In3 O7 P1 (R3m); r²SCAN; electron effective mass: 0.32 electron masses
Bi1 O3 Sc1 (R3c); r²SCAN; electron effective mass: 0.67 electron masses
Fe1 Li4 O12 Sb1 Te2 (P1); r²SCAN+U; electron effective mass: 0.71 electron masses
K2 Np1 Te3 (C2/m); r²SCAN+rVV10; electron effective mass: 14.00 electron masses
Ni3 O8 Pa2 (C2/m); r²SCAN+U; electron effective mass: 9.20 electron masses
Tb2O3 (Ia-3); r²SCAN; electron effective mass: 0.52 electron masses
Ni1 Np1 O6 Pd1 (P3̄1c); r²SCAN+U; electron effective mass: 4.20 electron masses
AgBr4Cl (P-1); r²SCAN+rVV10; electron effective mass: 0.56 electron masses
Ra2PoBr2 (P-3m1); r²SCAN+rVV10; electron effective mass: 0.24 electron masses
C2H7NO2S (P21/c); r²SCAN+rVV10; electron effective mass: 0.90 electron masses
RbLaMnWO6 (P21); r²SCAN+U; electron effective mass: 2.40 electron masses
Bi1 Ga1 O2 S1 (P4mm); r²SCAN; electron effective mass: 0.32 electron masses
LaSCl (P21/c); r²SCAN+rVV10; electron effective mass: 2.10 electron masses
ordered K₂Mg₀.₅Zn₀.₅Sn (C2/m); r²SCAN; electron effective mass: 0.59 electron masses
Ag2 Al1 F5 (Cmcm); r²SCAN; electron effective mass: 0.55 electron masses
Rb2MgGeBr6 (Fm-3m); r²SCAN+rVV10; electron effective mass: 0.34 electron masses